Computed values

compound & case & method & remark & result \\
\hline
α-cristobalite SiO2(101) with 4.9 single silanols per nm² & etch step (*CH2)SiF3 + HF(g) → *CH3 + SiF4(g) (HF breaking the last Si-C back bond), 1.63 nm² cell & r2SCAN+rVV10 & this method missed its lab check on barriers & E$_{act}$ (adsorbed reactants → TS) 1.82 eV; transition state energy E$_{TS}$ referenced to the free reactants 1.22 eV; reverse barrier height measured from the adsorbed product state 2.50 eV \\
Ge(100)-(2×1), with one OH and one H on each dimer, and every OH on the same side of the row & etch step (*Ge)2(*GeH)Ge(OH) + H2O(g) → (*Ge)(*GeH)Ge(OH)2 + *GeH (H2O breaking the Ge-Ge back bond), at the Ge that starts bonded to O at 1.80, Ge at 2.44, Ge at 2.45 and Ge at 2.52 Å, whose 2.45 Å bond breaks, 1.28 nm² cell & r2SCAN+rVV10 & this method missed its lab check on barriers & E$_{act}$ (adsorbed reactants → TS) 1.63 eV; transition state energy E$_{TS}$ referenced to the free reactants 0.92 eV; reverse barrier 0.77 eV \\